DFT results

Formula & Symmetry & Case & Theory & Remark & Result \\
\hline
Nb2Pd9Bi & P4/mmm & W substituting for Nb, 1 in 4 & r2SCAN & - & lattice constant a 3.967 Å; lattice constant c 12.21 Å; mean distance from the doped site to its 12 nearest neighbours 2.761 Å; change in volume per atom -0.303 % \\
CaInPt$_{2}$ & P6$_{3}$/mmc & zirconium-on-calcium substitution (ZrCa), sublattice concentration 1/8 & r2SCAN & - & density of states within about 0.4 eV of the Fermi level 0.410 states/eV per atom \\
Rb2PbO3 & Pnma & (100) surface, 9.1 Å film & HSE06 & - & mean distance to the nearest neighbour 2.248 Å; distance between the film's outermost nuclei 12.56 Å; shortest distance between two atoms 1.923 Å \\
ordered Cd$_{0.4}$Zn$_{0.6}$S$_{0.2}$Se$_{0.8}$ & C2 & (100) surface plane, 9.1 Å thick film & HSE06 & - & calculated smallest direct gap 1.974 eV \\
Ca$_{4}$NSn$_{2}$ & - & (001)-oriented film, approximately 7 Å thick, indexed in the ordered unit cell, with Mg on the outermost Ca sites & HSE06 & - & density of states within about 0.2 eV of the Fermi level 0.273 states/eV per atom \\
Ag$_{2}$PtY & I4/mmm & (100) surface plane, 4.0 Å thick film & HSE06 & - & work function 3.3 eV \\
monoclinic wolframite-type copper(II) tungstate & - & (001) surface plane, 7.5 Å thick film & HSE06 & not the ground state & electron affinity 6.1 eV \\
In5Ga3Se5S3 & P3m1 & - & rVV10 & - & elastic constant C33 40.52 GPa; elastic constant C44 8.11 GPa; Poisson's ratio (Hill average) 0.287 \\
AuGaTe$_{2}$ & P1 & bismuth-on-tellurium substitution (BiTe) (site 1 of 4), sublattice concentration 1/12 & optPBE-vdW & - & calculated gap between filled and empty levels 0.000 eV \\
ordered MoSe$_{1.5}$Te$_{0.5}$ & P3m1 & - & rev-vdW-DF2 & - & lattice constant a 3.360 Å; lattice constant c 13.27 Å \\
ordered Hg$_{0.25}$Zn$_{0.75}$S$_{0.25}$Te$_{0.75}$ & P3m1 & (11-20) surface plane, 6.4 Å thick film & HSE06 & - & electron affinity 3.4 eV \\
LaNNiSi & P4/nmm & carbon-on-nitrogen substitution (CN), sublattice concentration 1/8 & HSEsol & - & density of states within about 0.4 eV of the Fermi level 0.337 states/eV per atom \\
CoPd$_{2}$Ti$_{3}$ & P4/mmm & - & PBEsol & - & lattice constant a 2.799 Å; lattice constant c 10.88 Å \\
CGe$_{5}$Si$_{4}$ & Imm2 & aluminum-on-silicon substitution (AlSi) (site 1 of 4), sublattice concentration 1/20 & r2SCAN & - & lattice constant a 3.757 Å; lattice constant b 3.803 Å; lattice constant c 26.96 Å; mean distance from the doped site to its 4 nearest neighbours 2.319 Å; change in volume per atom 0.384 % \\
Mn$_{4}$TiV$_{5}$ & P4/mmm & - & HSEsol & - & calculated band gap 0.0 eV \\
Y3Au7Ga4 & P-1 & neutral Y vacancy (site 2 of 2), 28-atom cell, from the pure elements & r2SCAN & - & defect formation energy 3.5 eV \\
CaIn$_{4}$MgNi$_{2}$ & Amm2 & zirconium-on-calcium substitution (ZrCa), sublattice concentration 1/4 & r2SCAN+rVV10 & - & substitution energy 0.4 eV \\
ScSe & P63/mmc & neutral B interstitial, 36-atom cell, Sc-rich & SevenNet-l3i5 (machine-learned potential) & - & defect formation energy 2.2 eV \\
InS$_{2}$Te & R-3m & - & PBEsol & - & density of states within about 0.2 eV of the Fermi level 0.331 states/eV per atom; mean Fermi velocity 5.644 10⁵ m/s \\
Cd$_{6}$S$_{5}$Te & C2 & - & Stillinger-Weber (force field) & - & lowest optical phonon at the zone centre (negative if imaginary) 91.05 cm⁻¹ \\
LaBSiO5 & P31 & neutral O vacancy (site 3 of 5), 24-atom cell, from the pure elements & r2SCAN & - & defect formation energy 6.2 eV \\
Ag$_{3}$Ga$_{2}$ & R-3 & - & PET-MAD-S 1.6 (machine-learned potential) & without LO-TO splitting & top optical phonon 210 cm⁻¹ \\
Te$_{4}$Tl$_{4}$Zr & C2/m & (110) surface plane, 16.2 Å thick film & TM & - & electron affinity 3.7 eV \\
potassium azide & R-3m & (10-10) surface plane, 10.7 Å thick film & PBEsol & - & surface energy 0.3 J/m² \\